Simulation summary

r²SCAN with HSE06 band edges + a polaron self-interaction correction predicts that Ca incorporated on the Zr sublattice (Ca$_{Zr}$) in ZrSiO$_4$ in I4$_1$/amd, tetragonal (remark: a charge may not be stable; such peaks were too low in GaN) has a PL peak position for radiative electron capture by the -1 charge state of 3.98 eV. TASK on r²SCAN geometries gives GaAs (space group F-43m) doped with 3.4×10²⁰ cm⁻³ Hf occupying 1.56% of the Ga sublattice (without spin-orbit coupling, periodic arrangement of neutral dopant atoms, undoped bulk r2SCAN cell dimensions) (remark: not checked against measurements) a Hf character at the bottom of the conduction band of 0.0 % and a CBM spin splitting (minority − majority) of 0.006 eV. r²SCAN on r²SCAN+rVV10 geometries gives Mo-site-doped 2H-MoTe$_2$ (P63/mmc) with an atomic ratio Ta/(Mo + Ta) of 4.17% (5.4×10²⁰ cm⁻³) (neutral dopants periodically arranged in the layered bulk, cell fixed to the undoped r2SCAN+rVV10 one, spin-orbit interaction omitted) (remark: the same calculation in HSE06 missed its lab check) a m$_{opt}$ (pristine host, rigid-band model, equal hole density) of 1.25 m0 and an unscreened intraband plasma energy ħω_p of the dopant-free host with the Fermi level rigidly shifted to the same hole density of 0.774 eV. r2SCAN gives HfSi$_2$ in Cmcm, orthorhombic (C49, cell axes c < a < b, [100] tensile loading with transverse stresses relaxed to zero) (remark: past the first instability in r2SCAN) a d(Si–Si) (most elongated Si–Si bond, tensile strain ε = 12.5%) of 2.711 Å, a d(Si–Si) (most elongated Si–Si bond, tensile strain ε = 15%) of 2.740 Å, a d(Si–Si) (most elongated Si–Si bond, tensile strain ε = 17.5%) of 2.769 Å, a d(Si–Si) (most elongated Si–Si bond, tensile strain ε = 20%) of 2.799 Å, a d(Si–Si) (most elongated Si–Si bond, tensile strain ε = 22.5%) of 2.834 Å and a d(Si–Si) (most elongated Si–Si bond, tensile strain ε = 23.8%) of 2.852 Å. DD-PBE0 on HSE06 geometries predicts that Al on B's site next to Be on B's site in h-BN in P63/mmc (at the measured lattice, charge +1, spin 1, about C1 symmetry, nucleus: Al with 4 N at 1.77 to 2.01 Å, part of the defect, 1.79 Å from the atom with the most spin) has a ²⁷Al quadrupolar coupling constant of 8.87 MHz and a Voronoi atomic spin population ρ of 0.004 electrons. r²SCAN ΔSCF gives the Mo-Zn pair (Mo$_{In}$–Zn$_{In}$) in cubic In$_2$O$_3$ (charge +2, on the In site with 6 O at 2.13 to 2.23 Å, atom: Mo with 6 O at 1.81 to 2.18 Å, part of the defect) (remark: such values missed their lab check, which had only other elements) a Mo 3d initial-state CLS vs. Mo_In (q = +3) of -0.49 eV. binary-encounter-Bethe (BEB) theory on G0W0 levels//ωB97X-D3(BJ) predicts that gaseous AsH2(OH) (name: hydroxyarsine) (remark: not checked against measurements) has an electron energy at which the ionization cross section peaks of 71 eV. HSE06 predicts that a Ge vacancy near the interface of SiO2 on Si0.5Ge0.5(001) strained to Si (9.1 Å into the Si0.5Ge0.5 from interface 2, at a site bonded to 2 Ge + 2 Si) (remark: one site in one model; a nearby site is lower; a lower state of another sort isn't counted; not converged with the cell's size; this method missed its lab check) has a -1/-2 CTL relative to the Si$_{0.5}$Ge$_{0.5}$ VBM of 0.50 eV, an E$_C$ − E$_t$ (-1/-2, Si$_{0.5}$Ge$_{0.5}$) of 0.24 eV, a (-1/-2) charge transition level above the VBM of amorphous SiO$_2$ of 5.20 eV and a separation between the amorphous SiO$_2$ conduction-band edge and the -1/-2 trap level, E$_C$ − E$_t$ of 2.27 eV.